* Ge-doped rock-salt MgO with 2 Mg vacancies (2 Ge for Mg in 16 formula units), lowest-energy configuration found, zero stress, space group P4mm, pseudocubic axes with a ≤ b ≤ c: PBEsol (remark: the same calculation in PBEsol on the r2SCAN+rVV10 structure missed its lab check) optical permittivity along a 3.39, optical permittivity along b 3.27, optical permittivity along c 3.27
* Ruddlesden-Popper Ba4Ti3O10, stress-free, space group Fmm2, the ideal Ruddlesden-Popper cell's axes a ≤ b: LDA (remark: the same calculation in PBEsol on the r2SCAN+rVV10 structure missed its lab check) optical permittivity along a 5.87, optical permittivity along b 5.87, optical permittivity along c 5.75
* perovskite-type SrZrO$_{3}$ in which 1 Sr are replaced by Bi and 1 Sr by K, per 8 formula units, most stable configuration found, fully relaxed, P1 symmetry, pseudocubic a ≤ b ≤ c: PBEsol on r2SCAN+rVV10 geometries (remark: this method missed its lab check; functionals give different space groups) optical permittivity along a 4.86, optical permittivity along b 4.81, optical permittivity along c 4.85
* TiO$_{2}$ (anatase, 16 f.u.) with La on 1 of the Ti sites and 1 Li in interstitial positions, most stable configuration found, fully relaxed cell, P1 symmetry, ideal anatase axes with a ≤ b: PBEsol (remark: the same calculation in PBEsol on the r2SCAN+rVV10 structure missed its lab check) optical permittivity along a 6.31, optical permittivity along b 6.26, optical permittivity along c 5.80
* rock-salt MgO co-substituted with 2 Al at Mg sites and 2 N at O sites in 16 formula units, lowest arrangement found, stress-free, space group Fmmm, pseudocubic axes a ≤ b ≤ c: PBEsol on r2SCAN+rVV10 geometries (remark: this method missed its lab check) optical permittivity along a 3.42, optical permittivity along b 3.42, optical permittivity along c 3.38
* BaTiO$_{3}$ (perovskite, 8 f.u.) with 1 Sc-for-Ti and 1 Nb-for-Ti substitutions, lowest-energy config. found, stress = 0, SG Cm, pseudocubic a ≤ b ≤ c: PBEsol (remark: the same calculation in PBEsol on the r2SCAN+rVV10 structure missed its lab check) optical permittivity along a 5.83, optical permittivity along b 5.83, optical permittivity along c 5.59
* rutile TiO2 with 1 C for Ti in 16 formula units, stress-free, space group Cm, the ideal rutile cell's axes a ≤ b: PBEsol on r2SCAN+rVV10 geometries (remark: this method missed its lab check) optical permittivity along a 6.61, optical permittivity along b 6.69, optical permittivity along c 7.85
* anatase-structured TiO$_{2}$–GeO$_{2}$ ordered as a (100) superlattice, 2 and 2 cation planes in turn, stress-free, space group Pmna, the ideal anatase cell's axes: LDA (remark: the same calculation in PBEsol on the r2SCAN+rVV10 structure missed its lab check) optical permittivity along a 5.22, optical permittivity along b 5.35, optical permittivity along c 5.21
* (001)-stacked superlattice of perovskite-structured BaTiO$_{3}$ and CaTiO$_{3}$, 1 and 1 cation planes in turn, stress-free, space group Aem2, pseudocubic axes a ≤ b: LDA (remark: the same calculation in PBEsol on the r2SCAN+rVV10 structure missed its lab check) optical permittivity along a 6.18, optical permittivity along b 5.56, optical permittivity along c 6.17
* perovskite SrZrO3 with 1 La for Sr and 1 Na for Sr in 8 formula units, lowest arrangement found, stress-free, space group Pm, pseudocubic axes a ≤ b ≤ c: LDA (remark: the same calculation in PBEsol on the r2SCAN+rVV10 structure missed its lab check) optical permittivity along a 4.66, optical permittivity along b 4.70, optical permittivity along c 4.69